{"compound": "Ag2AlTlS4 (silver aluminum thallium sulfide)", "space_group": "I-4", "method": "DFT (PBEsol)", "volume [Å³ per atom]": 22.7}
{"compound": "Sn3S4Te2", "space_group": "P-3m1", "method": "rev-vdW-DF2", "density of states within about 0.2 eV of the Fermi level [states/eV per atom]": 0.361}
{"compound": "Ta-Co-Ni-Al compound Ta3Co7NiAl", "space_group": "P3m1", "method": "HSE06 hybrid DFT", "magnetic moment [μB per atom]": 1.23}
{"compound": "Au3VO4 (gold vanadium oxide)", "space_group": "I-42m", "method": "PBEsol+DMFT", "largest lasting moment of a d shell in the paramagnet [μB]": 0.025, "largest instantaneous moment of a d shell [μB]": 1.521, "mass enhancement of the quasiparticles": 1.004}
{"compound": "RbBaP", "space_group": "F-43m", "method": "HSE06 hybrid DFT", "onset of strong absorption (10 per μm) [eV]": 2.579, "reflectance at 589 nm [%]": 22.32, "refractive index at 589 nm": 2.790, "extinction coefficient at 589 nm": 0.068, "refractive index at 193 nm": 1.063, "extinction coefficient at 193 nm": 0.946}
{"compound": "PdTiGeSi", "space_group": "Pmn2_1", "method": "DFT (PBEsol)", "formation energy [eV per atom]": -0.50}
{"compound": "Mo-Cr-Mn compound Mo4CrMn3", "space_group": "P4/mmm", "method": "AM05", "magnetic moment [μB per atom]": 0.44}
{"compound": "C14H4S12", "space_group": "P-1", "method": "DFT-LDA", "remark": "doubtful", "hole mass (harmonic mean over directions) [m_e]": 1.429}
{"compound": "Na2AuBi", "space_group": "Cmcm", "method": "WC", "formation energy [eV per atom]": -0.34}
{"compound": "GeRhF6", "space_group": "R-3", "method": "SevenNet-l3i5 (machine-learned potential)", "elastic constant C44 [GPa]": 51.35, "Poisson's ratio (Hill average)": 0.251, "longitudinal speed of sound in a polycrystal [km/s]": 4.438, "transverse speed of sound in a polycrystal [km/s]": 2.559, "elastic Debye temperature [K]": 362.8}
{"compound": "Fe-Ga compound Fe5Ga", "space_group": "P4/mmm", "method": "r2SCAN+rVV10", "theoretical band gap [eV]": 0.00}
{"compound": "C14H12CoN2O10", "space_group": "P-1", "system": "external pressure of 8 GPa", "method": "r2SCAN+rVV10", "lattice constant a [Å]": 4.713, "lattice constant b [Å]": 5.974, "lattice constant c [Å]": 10.70, "density [g/cm³]": 2.518, "mean distance to the nearest neighbour [Å]": 1.168, "shortest distance from Co to its first shell of neighbours [Å]": 1.874}